Calculated properties

When NbWMo(100) surface (C2/m) (7.8 Å film) is calculated with r2SCAN, the calculated energy band gap is 0.00 eV.
When the (100) surface of KNaGdTaO5 (P4/nmm) (5.6 Å film) is calculated with HISS, the calculated energy band gap is 4.85 eV.
We ran r2SCAN on SrMoF₆(110) surface (I4/m) (13.0 Å film) (remark: doubtful: so small a gap may close between the k-points) and found that its calculated energy band gap is 0.06 eV.
We ran HSE06 on Ti₂TaNi (P4/mmm) and found that its calculated energy band gap is 0.00 eV.
We ran HSE06 on RbKBi₂O₄(100) surface (C2) (16.3 Å film) and found that its calculated energy band gap is 3.02 eV.
When CrRu₅Al₄(110) surface (P4/mmm) (6.3 Å film) is calculated with r2SCAN (remark: doubtful), the calculated energy band gap is 0.00 eV.
We ran PBEsol+DMFT on the (110) surface of Co2PtCu2 (Immm) (6.3 Å film) and found that its calculated energy band gap is 0.00 eV.
When Hf4ZrS10 (C2/m) is calculated with rev-vdW-DF2, the calculated energy band gap is 0.85 eV.
When Cu₂SiTe₃(100) surface (Imm2) (8.4 Å film) is calculated with vdW-DF3-opt1, the calculated energy band gap is 0.00 eV.
When Ta₂WMo₆(100) surface (C2/m) (12.2 Å film) is calculated with r2SCAN, the calculated energy band gap is 0.00 eV.
We ran HSEsol on Mg₈PdAu₂(001) surface (Immm) (12.5 Å film) and found that its calculated energy band gap is 0.00 eV.
When a (101) film of Sc2ZrGa2 (about 12 Å thick (on the ordered crystal's own axes), with In for the outermost Ga) is calculated with HISS, the calculated energy band gap is 0.00 eV.
When La₄NP₂Bi (Cmcm) is calculated with HSE06, the calculated energy band gap is 0.00 eV.
When CaY₂Ru(110) surface (P4/mmm) (9.6 Å film) is calculated with HSE06, the calculated energy band gap is 0.00 eV.
When InGaPAs (Pmm2) is calculated with HSE06, the calculated energy band gap is 1.11 eV.
When the (11-20) surface of KCdBiCl6 (P312) (13.8 Å film) is calculated with vdW-DF3-opt1, the calculated energy band gap is 3.41 eV.
We ran HSE06 on NbWC2 (Imm2) and found that its calculated energy band gap is 0.00 eV.
We ran HSE12+SOC on SbSeCl (R3̄m) and found that its calculated energy band gap is 1.49 eV.
We ran HSE06 on Au₆Cu₅(001) surface (Immm) (11.8 Å film) and found that its calculated energy band gap is 0.00 eV.
We ran vdW-DF2 on a two-dimensional (2D) nanosheet of TaMo₂Se₆ (Cm) (2 layers) and found that its calculated energy band gap is 0.00 eV.
When Mg₂Zn₂S₃Se (P4/mmm) is calculated with PBEsol, the calculated energy band gap is 0.00 eV.
When ordered Mg₀.₈Cd₀.₂Te(112̄0) surface (R3m) (6.8 Å film) is calculated with r2SCAN, the calculated energy band gap is 2.60 eV.
We ran PBEsol+DMFT on VFePtPd(100) surface (I4̄m2) (3.8 Å film) and found that its calculated energy band gap is 0.00 eV.
When Hf₃Zn₂Pb (P4/mmm) is calculated with HSE12s, the calculated energy band gap is 0.00 eV.
When Ba₅Bi₂O₂ (C2/m) is calculated with MS0, the calculated energy band gap is 1.12 eV.
We ran HSE06 on B₄PAs₂Sb (Cm) and found that its calculated energy band gap is 1.42 eV.
We ran r²SCAN+rVV10 on BaLaNO(112̄0) surface (R3m) (11.3 Å film) and found that its calculated energy band gap is 1.06 eV.
We ran HSE06+D3(BJ) on MoReS4 (Pm) and found that its calculated energy band gap is 0.76 eV.
When BaSrSi(100) surface (Pnma) (4.2 Å film) is calculated with HSE06, the calculated energy band gap is 0.47 eV.
We ran HSE06 on Hf₂Zr₂VN₅ (C2/m) and found that its calculated energy band gap is 0.00 eV.
We ran HSE06 on V₅Cr₄Zn(110) surface (P4/mmm) (4.1 Å film) and found that its calculated energy band gap is 0.00 eV.
We ran HSE06 on the (0001) surface of MnFe2Ni2 (R-3m) (8.0 Å film) and found that its calculated energy band gap is 0.00 eV.